Sr5GeSi2 (I4/mcm) was studied in DFT (r2SCAN), where its wavelength (dip in reflectance) equals 720 nm and its reflectance (dip in reflectance) equals 36 %.
Within DFT (r2SCAN), IrSr₂Cs₂O₆ (#12) is found to have an energy above hull of 64 meV/atom, a cohesive energy of 4.51 eV/atom, a density of 5.54 g/cm³ and a formation energy with spin-orbit coupling of -1.875 eV/atom.
Within DFT (r2SCAN), HoSm₃O₆ (#148) is found to have an electrons per atom (filled shells, Sm 5d) of 1.2, a band centre from the valence band top (filled shells, Sm 5d) of -1.82 eV, an electrons per atom (filled shells, Ho 5d) of 1.2, a band centre from the valence band top (filled shells, Ho 5d) of -1.90 eV, an electrons per atom (filled shells, O 2p) of 4.9 and a band centre from the valence band top (filled shells, O 2p) of -1.29 eV.
Within DFT (r2SCAN), Li3Sc3ZrS8 (R-3m) is found to have a nearest neighbours (Zr–S) of 2.57 Å, a nearest neighbours (Sc–S) of 2.58 Å and a nearest neighbours (Li–S) of 2.66 Å.
Within DFT (r2SCAN), Be₂BaAsP (#107) is found to have an electrons per atom (filled shells, P 3p) of 4.1 and a band centre from the valence band top (filled shells, P 3p) of -2.93 eV.
Within r2SCAN+U, CsSr2Cr2F11 (I4/mmm) is found to have a bulk modulus of 48 GPa.
Ba3Sc2MoO9 (P-3m1) was studied in r2SCAN shifted to the HSE06 gap, where its onset of direct absorption at 1 per μm equals 3.39 eV, its calculated onset above band gap equals 0.24 eV, its onset of direct absorption at 10 per μm equals 3.91 eV, its direct absorption at 589 nm equals 0.00 per μm and its efficiency of an ideal solar cell 0.5 μm thick by direct absorption equals 1.5 %.
LaBiCl6 (C2/m) was studied in r2SCAN shifted to the HSE06 gap+SOC, where its onset of direct absorption at 1 per μm equals 3.58 eV, its calculated onset above band gap equals 0.00 eV, its onset of direct absorption at 10 per μm equals 3.71 eV, its direct absorption at 589 nm equals 0.00 per μm and its efficiency of an ideal solar cell 0.5 μm thick by direct absorption equals 1.0 %.
Within DFT (r2SCAN), Ga₅ZnMg (#123) is found to have an interband ε2 (3 eV) of 8.6 and an interband ε2 (5 eV) of 2.0.
Within hybrid DFT (HSE06), C38H30N2O2 (P-1) is found to have a calculated least direct gap of 2.94 eV and a calculated band gap with spin-orbit coupling of 2.91 eV.
ScMgZr2N (P4/mmm) was studied in DFT (r2SCAN), where its unscreened plasma energy of free electrons equals 3.76 eV, its lowest plasmon equals 13.80 eV, its sunlight absorbed by an opaque piece equals 48 %, its daylight through a 10 nm film equals 26 %, its width of hyperbolic range equals 0.00 eV and its mean interband ε2 from 800 to 2500 nm equals 20.
Within DFT (r2SCAN), PdHf₂Si₂ (#127) is found to have a states at the Fermi level per eV per atom of its element (Hf 5d) of 0.60, a states at the Fermi level per eV per atom of its element (Pd 4d) of 0.23 and a states at the Fermi level per eV per atom of its element (Si 3p) of 0.089.
AuPd₅Y₂ (#55) was studied in DFT (r2SCAN), where its nearest neighbours (Y–Pd) equals 2.87 Å and its nearest neighbours (Pd–Au) equals 2.88 Å.
Within DFT (r2SCAN), YCeLa₂N₄ (#10) is found to have a colour CIELAB (L*) of 57, a colour CIELAB (a*) of -4, a colour CIELAB (b*) of -3 and a colour CIELAB (C*) of 5.
Within DFT (r2SCAN), CaGe₂S₄ (#62) is found to have a mean Bader charge (Ca) of 1.55 e, a mean Bader charge (Ge) of 1.20 e and a mean Bader charge (S) of -0.99 e.
Sn₂Rh₂Ca (#129) was studied in DFT (r2SCAN), where its plasma frequency equals 3.68 eV, its rms Fermi velocity equals 4.88 ×10⁵ m/s, its resistivity times mean free path equals 18.8 ×10⁻¹⁶ Ω m², its lowest plasma frequency equals 2.48 eV, its highest plasma frequency equals 4.16 eV and its resistivity times mean free path along best axis equals 14.7 ×10⁻¹⁶ Ω m².